Calculated properties

Al<sub>2</sub>In<sub>2</sub>NSb<sub>3</sub> (space group Pmm2, orthorhombic)
functional: DFT (PBEsol)
ΔH<sub>f</sub>: 0.02 eV per atom